Calculated properties

We ran r²SCAN on SrMg<sub>3</sub>Ag (No. 11) and found that its mean Bader basin volume (Sr) is 21.9 Å³, its mean Bader basin volume (Mg) is 21.0 Å³ and its mean Bader basin volume (Ag) is 45.7 Å³. When LaRh<sub>2</sub>B<sub>2</sub> (No. 70) is calculated with r²SCAN, the mean Bader basin volume (La) is 20.5 Å³, the mean Bader basin volume (Rh) is 17.6 Å³ and the mean Bader basin volume (B) is 9.8 Å³.